1. Sc6Cu5Si [Cmmm]: r2SCAN meta-GGA interband part of Im ε(ω) at a photon energy of 3 eV 9.5, interband part of Im ε(ω) at a photon energy of 5 eV 11
2. hexagonal Sr2PtGa3 [P-6m2]: r2SCAN meta-GGA interband part of Im ε(ω) at a photon energy of 0.5 eV 16, interband part of Im ε(ω) at a photon energy of 0.75 eV 17, interband part of Im ε(ω) at a photon energy of 1 eV 14, interband part of Im ε(ω) at a photon energy of 1.25 eV 15, interband part of Im ε(ω) at a photon energy of 1.5 eV 8.1, interband part of Im ε(ω) at a photon energy of 2 eV 16
3. Nb2PdAl [P4/mmm]: r2SCAN meta-GGA interband part of Im ε(ω) at a photon energy of 0.5 eV 114, interband part of Im ε(ω) at a photon energy of 0.75 eV 66, interband part of Im ε(ω) at a photon energy of 1 eV 40, interband part of Im ε(ω) at a photon energy of 1.25 eV 30, interband part of Im ε(ω) at a photon energy of 1.5 eV 23, interband part of Im ε(ω) at a photon energy of 2 eV 17
4. cubic VWMn4 [F-43m]: r2SCAN meta-GGA interband part of Im ε(ω) at a photon energy of 3 eV 25, interband part of Im ε(ω) at a photon energy of 5 eV 11
5. orthorhombic K3Hg2 [Immm]: r2SCAN meta-GGA interband part of Im ε(ω) at a photon energy of 3 eV 0.99, interband part of Im ε(ω) at a photon energy of 5 eV 2.0
6. Ba2CaLaS4 [P2/m]: r²SCAN+rVV10 interband part of Im ε(ω) at a photon energy of 0.5 eV 0.28, interband part of Im ε(ω) at a photon energy of 0.75 eV 1.8, interband part of Im ε(ω) at a photon energy of 1 eV 0.56, interband part of Im ε(ω) at a photon energy of 1.25 eV 0.35, interband part of Im ε(ω) at a photon energy of 1.5 eV 0.30, interband part of Im ε(ω) at a photon energy of 2 eV 0.58
7. cubic Cu3As [Pm-3m]: r2SCAN meta-GGA interband part of Im ε(ω) at a photon energy of 3 eV 13, interband part of Im ε(ω) at a photon energy of 5 eV 6.6
8. tetragonal Nb2Pd9Cu [P4/mmm]: r2SCAN meta-GGA interband part of Im ε(ω) at a photon energy of 3 eV 25, interband part of Im ε(ω) at a photon energy of 5 eV 6.7
9. hexagonal Mg2Rh12P7 [P-6]: r2SCAN meta-GGA interband part of Im ε(ω) at a photon energy of 0.5 eV 51, interband part of Im ε(ω) at a photon energy of 0.75 eV 41, interband part of Im ε(ω) at a photon energy of 1 eV 31, interband part of Im ε(ω) at a photon energy of 1.25 eV 24, interband part of Im ε(ω) at a photon energy of 1.5 eV 23, interband part of Im ε(ω) at a photon energy of 2 eV 20
10. Y2IrPdGa4 [Amm2]: r2SCAN meta-GGA interband part of Im ε(ω) at a photon energy of 0.5 eV 50, interband part of Im ε(ω) at a photon energy of 0.75 eV 28, interband part of Im ε(ω) at a photon energy of 1 eV 19, interband part of Im ε(ω) at a photon energy of 1.25 eV 19, interband part of Im ε(ω) at a photon energy of 1.5 eV 26, interband part of Im ε(ω) at a photon energy of 2 eV 16
11. V3Cr2 [I4/mmm]: r2SCAN meta-GGA interband part of Im ε(ω) at a photon energy of 3 eV 28, interband part of Im ε(ω) at a photon energy of 5 eV 8.9
12. hexagonal HoCd2 [P6/mmm]: r2SCAN meta-GGA interband part of Im ε(ω) at a photon energy of 3 eV 11, interband part of Im ε(ω) at a photon energy of 5 eV 6.7
13. tetragonal In4Sn5Bi [P4/mmm]: r2SCAN meta-GGA interband part of Im ε(ω) at a photon energy of 0.5 eV 197, interband part of Im ε(ω) at a photon energy of 0.75 eV 96, interband part of Im ε(ω) at a photon energy of 1 eV 62, interband part of Im ε(ω) at a photon energy of 1.25 eV 38, interband part of Im ε(ω) at a photon energy of 1.5 eV 29, interband part of Im ε(ω) at a photon energy of 2 eV 24
14. tetragonal CmIn [P4/mmm]: r2SCAN meta-GGA interband part of Im ε(ω) at a photon energy of 3 eV 14, interband part of Im ε(ω) at a photon energy of 5 eV 7.7
15. tetragonal SrMg4Pt2 [P4_2/mnm]: r2SCAN meta-GGA interband part of Im ε(ω) at a photon energy of 0.5 eV 33, interband part of Im ε(ω) at a photon energy of 0.75 eV 23, interband part of Im ε(ω) at a photon energy of 1 eV 42, interband part of Im ε(ω) at a photon energy of 1.25 eV 38, interband part of Im ε(ω) at a photon energy of 1.5 eV 26, interband part of Im ε(ω) at a photon energy of 2 eV 14
16. orthorhombic Y3Ga3Ge2 [Cmcm]: r2SCAN meta-GGA interband part of Im ε(ω) at a photon energy of 0.5 eV 47, interband part of Im ε(ω) at a photon energy of 0.75 eV 39, interband part of Im ε(ω) at a photon energy of 1 eV 33, interband part of Im ε(ω) at a photon energy of 1.25 eV 22, interband part of Im ε(ω) at a photon energy of 1.5 eV 21, interband part of Im ε(ω) at a photon energy of 2 eV 21
17. tetragonal LaPt3Sb [I4mm]: r2SCAN meta-GGA interband part of Im ε(ω) at a photon energy of 3 eV 15, interband part of Im ε(ω) at a photon energy of 5 eV 7.2
18. hexagonal BaSnSb [P-6m2]: r²SCAN+rVV10 interband part of Im ε(ω) at a photon energy of 0.5 eV 12, interband part of Im ε(ω) at a photon energy of 0.75 eV 19, interband part of Im ε(ω) at a photon energy of 1 eV 20, interband part of Im ε(ω) at a photon energy of 1.25 eV 14, interband part of Im ε(ω) at a photon energy of 1.5 eV 13, interband part of Im ε(ω) at a photon energy of 2 eV 16
19. hexagonal Zr3NiAu2Zn3 [P-62m]: r2SCAN meta-GGA interband part of Im ε(ω) at a photon energy of 3 eV 13, interband part of Im ε(ω) at a photon energy of 5 eV 8.5
20. tetragonal Sr2Ni4ZnAs3 [P-4m2]: r2SCAN meta-GGA interband part of Im ε(ω) at a photon energy of 3 eV 5.4, interband part of Im ε(ω) at a photon energy of 5 eV 6.9
21. monoclinic La8Au2Zn [C2/m]: r2SCAN meta-GGA interband part of Im ε(ω) at a photon energy of 3 eV 8.3, interband part of Im ε(ω) at a photon energy of 5 eV 4.8
22. Ca5Sn3 [I4/mcm]: r2SCAN meta-GGA interband part of Im ε(ω) at a photon energy of 3 eV 9.3, interband part of Im ε(ω) at a photon energy of 5 eV 5.7
23. tetragonal V4MoIr5 [P4/mmm]: r2SCAN meta-GGA interband part of Im ε(ω) at a photon energy of 0.5 eV 38, interband part of Im ε(ω) at a photon energy of 0.75 eV 33, interband part of Im ε(ω) at a photon energy of 1 eV 33, interband part of Im ε(ω) at a photon energy of 1.25 eV 28, interband part of Im ε(ω) at a photon energy of 1.5 eV 31, interband part of Im ε(ω) at a photon energy of 2 eV 37
24. hexagonal Y3Mg3Cu2Ag [P-62m]: r2SCAN meta-GGA interband part of Im ε(ω) at a photon energy of 0.5 eV 104, interband part of Im ε(ω) at a photon energy of 0.75 eV 44, interband part of Im ε(ω) at a photon energy of 1 eV 26, interband part of Im ε(ω) at a photon energy of 1.25 eV 19, interband part of Im ε(ω) at a photon energy of 1.5 eV 19, interband part of Im ε(ω) at a photon energy of 2 eV 17